| Crystal | Space group | Method | in-plane (ab) hole effective mass [m0] |
|---|---|---|---|
| Li4ScPu3Se8 | R-3m | DFT (r2SCAN) | 32 |